DFT results

| Crystal | Symmetry | Functional | Result | expt. |
|---|---|---|---|---|
| indium trifluoride (InF3) | R-3c, rhombohedral | r²SCAN | volumetric mass density 4.83 g/cc; cohesive energy 4.06 eV per atom | density 4.39 g/cm³ (hexagonal, 298 K), cohesive energy 4.31 eV per atom (heats of formation) |
| Ga6Fe6Dy | Immm, orthorhombic | r²SCAN | volumetric mass density 8.26 g/cc; energy relative to competing phases -11 meV/atom; Fermi-level density of states 0.40 per eV per atom | - |
| Er2ZnSe2O14Te2 | P-1, triclinic | r²SCAN+U | volumetric mass density 5.89 g/cc; energy relative to competing phases 37 meV/atom | - |
| InTiNi2 | Fm-3m, cubic | revTPSS | volumetric mass density 8.48 g/cc; Fermi-level density of states 0.89 per eV per atom | - |